According to r2SCAN, an O atom (bonded to 1 In, 1 Ga and 2 Zn; 2.98 Å from the defect) at an O vacancy holding one H (charge +1; as H on metal; the missing O was bonded to 1 In, 1 Ga and 1 Zn; nearest metals Zn at 1.9 Å, In at 2.2 Å, Zn at 2.7 Å, Ga at 2.9 Å and In at 3.2 Å) in low-density amorphous InGaZnO4 (5.24 g/cm³) (remark: such values missed their lab check; a learned potential made the glass) has a C_Q(¹⁷O) of -1.76 MHz and an electric-field-gradient (EFG) asymmetry η of 0.83.